PBE0 run on HgZnSSe [R3m], +3% biaxial strain in the (0001) plane, other dimensions held finished: calculated band-gap energy = 1.37 eV
HSE06 run on AlB2-type manganese diboride, strained +3.38% in shear between [1-100] and [0001] finished: calculated band-gap energy = 0.00 eV; vs lab value: unstrained MnB2 (P6/mmm): band gap 0 eV (a metal, no gap)
r²SCAN run on hexagonal CuCa [P63/mmc, hexagonal], lattice fixed to that of SrCu finished: bulk modulus B = 10 GPa
GGA-PBEsol run on rhombohedral ordered In0.75Ga0.25Bi [R-3m, rhombohedral] finished: E_form = 0.07 eV atom⁻¹
r²SCAN run on triclinic Cd2Zn2Y2Mg [P-1, triclinic] finished: density of states within about 0.4 eV of the Fermi energy = 0.546 states/eV per atom
TASK run on rhombohedral ordered ZnS0.75Te0.25 [R3m, rhombohedral], under an applied pressure of 6 GPa finished: calculated E_g (direct) = 1.736 eV
rVV10 run on monoclinic C7H3F2N [P21/m, monoclinic], under an applied pressure of 1 GPa finished: electron band mass = 2.10 mₑ
MACE-MPA-0 (machine-learned potential) run on cubic Cu16AuAg3Hf4 [P-43m, cubic] finished: V/N = 14.1 Å^3/atom
r²SCAN run on tetragonal Ga2CuPSe2 [I-4m2, tetragonal] finished: hole effective mass (harmonic mean over directions) = 0.243 mₑ, median optical transition energy = 4.558 eV
optB88-vdW run on La8Sb2Te4SeS [C2/m] (remark: doubtful: it includes the strain energy of another functional's geometry) finished: E_form = -1.68 eV atom⁻¹
GGA-PBEsol run on monoclinic Co3AgNi [Cm, monoclinic] finished: avg. NN distance at the Co site (12 neighbors) = 2.530 angstrom
HSE06 run on BeZn4Te5 [I-4], on the lattice of BeCd4Te5 finished: calculated band-gap energy = 1.88 eV
r²SCAN run on monoclinic ordered In0.25Al0.75N [Pm, monoclinic], (001) plane strained biaxially by +1% finished: E_strain = 2.570 meV atom⁻¹, half-trace of the in-plane stress tensor (compression negative) = 3.620 GPa
GAM run on orthorhombic GaInPd4Nb2 [Pmmm, orthorhombic], strained +6.75% in shear between [001] and [100] finished: density of states within about 0.2 eV of the Fermi energy = 0.733 states/eV per atom, E_strain = 26.93 meV atom⁻¹, shear stress τ = 7.645 GPa
HSE06 run on rhombohedral CdCs4As2 [R-3m, rhombohedral] finished: E_form = -0.47 eV atom⁻¹
SevenNet-0+D3(BJ) (machine-learned potential) run on monoclinic TiSrAs2O8 [C2/c, monoclinic] finished: arithmetic mean of the Voigt and Reuss shear moduli = 37.59 GPa, isotropic Young's modulus in the Voigt–Reuss–Hill (VRH) scheme = 93.52 GPa, ν (Hill average) = 0.244, longitudinal wave speed c_L in a polycrystal = 5.209 km s⁻¹, transverse wave speed c_T in a polycrystalline solid = 3.031 km s⁻¹, Debye temperature Θ_D from the average sound velocity = 415.6 K
GGA-PBEsol run on cubic CuCo2Ta [Fm-3m, cubic] (remark: without LO-TO splitting) finished: highest Γ-point phonon frequency = 252 cm^-1
GGA-PBEsol run on FeCoNi4 [C2/m] finished: theoretical density = 9.227 g/cm3, average nearest-neighbour interatomic distance = 2.441 angstrom, cell parameter a = 7.769 angstrom, b = 3.485 angstrom, unit-cell parameter c = 4.897 angstrom, interaxial angle β in the conventional cell = 108.4 °
GGA-PBEsol run on K2MnGeF6 [R-3], spins up-up-down finished: maximum local spin moment = 4.501 μ_B, E − E(FM start) = -4.128 meV per Mn atom
LDA run on MgMnSe2 [P4/mmm], at 5 GPa (remark: not the ground state) finished: V/N = 17.2 Å^3/atom
SOGGA run on orthorhombic Au5PtRhFe [Pmm2, orthorhombic] finished: density of states within about 0.2 eV of the Fermi energy = 0.660 states/eV per atom, spin polarization near the Fermi level = -40.20 %, maximum local spin moment = 3.159 μ_B
HSE06 run on epsilon-bismuth sesquioxide, +2% [100] uniaxial strain finished: calculated E_g (direct) = 3.237 eV, median optical transition energy = 7.058 eV; vs lab value: unstrained Bi2O3 (β, tetragonal, P-421c): band gap 2.58 eV
GGA-PBEsol run on orthorhombic NiSi2P3 [Imm2, orthorhombic] finished: V/N = 17.0 Å^3/atom
r²SCAN run on rhombohedral Al2Ga3In2P7 [R3m, rhombohedral] finished: E_form = -0.51 eV atom⁻¹